formula  space group  method  result
2H-zinc sulphide  -  r2SCAN+rVV10  κL along the highest-κ direction at 300 K (r2SCAN, BTE) 38.30 W/(m·K)
Ge3O8Zn2  P4_332, no. 212  r2SCAN  κL along the highest-κ direction at 300 K (r2SCAN, BTE) 10.97 W/(m·K); κL(isotopically pure)/κL(natural) − 1 (r2SCAN, 300 K) 1.16 %